First-principles data

At the r²SCAN+rVV10 level, Mo self-diffusion along the coincidence interface of Mo(110) with two sheets of graphene (matched at 16:22 surface cells, rotated by 6.2°, graphene strained by -0.1% and -2.6%) (remark: the same calculation in r2SCAN missed its lab check; an idealized interface) shows a migration barrier of the Mo vacancy (along [-111]) of 1.73 eV, a migration barrier of the Mo vacancy (along [1-12]) of 1.73 eV, a migration barrier of the Mo self-interstitial (along [-111]) of 0.79 eV and a migration barrier of the Mo self-interstitial (along [1-12]) of 0.79 eV.